formula & case & theory & remark & result \\
\hline
otherwise Cl-covered Si(001)-2×1 & reaction NH3(g) → NH2* + H* (dissociative adsorption) at the two atoms of one dimer (bare Si and bare Si), 2.36 nm² cell & r2SCAN+rVV10 & this method missed its lab check on barriers & activation barrier (from the adsorbed state) 1.05 eV; transition-state energy (relative to the separated reactants) -0.93 eV; reverse barrier 1.72 eV \\
hydroxylated (101) face of α-cristobalite (SiO2) bearing 4.9 Q³ silanols per nm² & etch step (*O)2SiF2 + FNO(g) → (*O)SiF3 + *ONO (FNO breaking the Si-O back bond; once the site has reacted with 1 HF), 1.63 nm² surface cell & HSE06-D3(BJ)//r2SCAN+rVV10 with a ωB97M-V cluster correction & r2SCAN+rVV10 missed its lab check on barriers; a lower path may exist & activation barrier (from the adsorbed state) 0.62 eV; transition-state energy (relative to the separated reactants) 0.21 eV; reverse barrier 0.26 eV \\
clean (10-10) face of ZnO in the wurtzite structure & etch step CH2F2(g) → CH2F (on 1 O and 1 Zn) + F (on 1 Zn) (CH2F2 breaking its C-F bond), 1.34 nm² surface cell & RPBE//r2SCAN+rVV10 & not checked against measurements & activation barrier (from the adsorbed state) 1.36 eV; transition-state energy (relative to the separated reactants) 1.38 eV; reverse barrier 2.28 eV \\
bare Ru(0001) surface & reaction C2H3O2* + H2O → AcOH + OH* at a full inhibitor layer of acetic acid (bound by AcOH → C2H3O2* + ½ H2; 7.6 per nm²), 1.57 nm² supercell & RPBE//r2SCAN+rVV10 & r2SCAN+rVV10 missed its lab check on layers' densities and losses; includes a rearrangement of the surface & activation barrier (from the adsorbed state) 1.01 eV \\
Ge(100)(2×1) with two H atoms per dimer (one on each Ge) & etch step (*Ge)2(*GeH)GeF + HF(g) + HF(g) → (*Ge)2GeF2 + *GeH2 + HF(g) (HF breaking the Ge-Ge dimer bond, with a second HF as the proton's relay), 1.28 nm² surface cell & rev-vdW-DF2//r2SCAN+rVV10 & r2SCAN+rVV10 missed its lab check on barriers; a higher saddle may lie on the way & activation barrier (from the adsorbed state) 1.47 eV; transition-state energy (relative to the separated reactants) 0.59 eV; reverse barrier (from the adsorbed products) 1.55 eV \\
a-Si2N2O (NH2: 1.7 nm⁻², OH: 3.4 nm⁻², NH: 3.4 nm⁻²) & reaction N-H* + HfCl4 → N-HfCl3* + HCl, 1.18 nm² supercell & r2SCAN+rVV10 & this method missed its lab check on barriers; a lower path may exist; includes a surface proton's move; its edge-sharing tetrahedra may be unusually reactive; one patch of a glass that a learned potential made; the slab has a lower form & activation barrier (from the adsorbed state) 1.61 eV \\
bare TiN(100) & reaction Ru(PhEt)(Et-chd) → Ru(PhEt)* + Et-chd* (Ru(PhEt)(Et-chd) = (1-ethyl-1,4-cyclohexadiene)(ethylbenzene)ruthenium), 1.16 nm² cell & RPBE//r2SCAN+rVV10 & r2SCAN+rVV10 missed its lab check on barriers; a lower path may exist; a lower, reacted state exists; crowded by its periodic images; other bonds change too; the saddle may be that of another motion & activation barrier (from the adsorbed state) 1.90 eV \\
bare Mo(110) surface & reaction C6H9* + H2 → hexyne + H* at a full inhibitor layer of 3-hexyne (bound by hexyne → C6H9* + ½ H2; 3.3 per nm²), 1.54 nm² supercell & rev-vdW-DF2//r2SCAN+rVV10 & r2SCAN+rVV10 missed its lab check on layers' densities and losses; a lower path may exist; the reference surface relaxed to a lower form; the saddle covers only part of the step; the saddle may be that of another motion; the top comes before the co-reactant splits & activation barrier (from the adsorbed state) 0.58 eV; transition-state energy (relative to the separated reactants) 0.51 eV \\
amorphous Si3N4 with 4.3 NH2 and 4.3 NH per 100 Å² of surface & reaction [C5H7O2]* + Hf(NEtMe)4 → NEtMe* + [C5H7O2]Hf(NEtMe)3 (Hf(NEtMe)4 = tetrakis(ethylmethylamido)hafnium) at a full inhibitor layer of acetylacetone (enol) (bound by Hacac + NH2* → C5H7O2* + NH3; 3.4 per nm²), less one molecule per cell,, 1.16 nm² supercell & rev-vdW-DF2//r2SCAN+rVV10 & not checked against measurements; crowded by its periodic images; from a constrained structure, not a true saddle; its edge-sharing tetrahedra may be unusually reactive; one patch of a glass that a learned potential made; the slab has a lower form & activation barrier (from the adsorbed state) 4.02 eV \\
Cl-covered Si(001)-2×1 & reaction P(SiH3)3(g) + Cl* → P(SiH3)2* + SiH3Cl(g) (exchange with a surface group; the two bonds swap partners) at a surface Ge atom next to Ge, 2.36 nm² cell & RPBE//r2SCAN+rVV10 & not checked against measurements & activation barrier (from the adsorbed state) 2.30 eV; transition-state energy (relative to the separated reactants) 2.53 eV; reverse barrier (from the adsorbed products) 0.56 eV \\
bare amorphous HfO2 & reaction Hf(NEtMe)4 → Hf(NEtMe)3* + NEtMe* (Hf(NEtMe)4 = tetrakis(ethylmethylamido)hafnium), 1.19 nm² cell & ωB97M-V//r2SCAN+rVV10 & r2SCAN+rVV10 missed its lab check on barriers; crowded by its periodic images; one patch of a glass that a learned potential made; the adsorbed molecule has a nearly broken bond & activation barrier (from the adsorbed state) 0.35 eV \\
F-covered monoclinic ZrO2(-111), 18.0 F atoms/nm² & ligand transfer F* + AlCl(CH3)2 → Cl* + AlF(CH3)2, which hands Cl to a top Zr atom (originally bonded to 5 F and 3 O), 1.33 nm² surface cell & RPBE//r2SCAN+rVV10 & r2SCAN+rVV10 missed its lab check on barriers; a higher saddle may lie on the way; the barrier may be largely the molecule's release from another site; the starting site has a lower form; the surface is metastable, as it has a lower form & activation barrier (from the adsorbed state) 0.73 eV; transition-state energy (relative to the separated reactants) 0.69 eV; reverse barrier (from the adsorbed products) 0.43 eV \\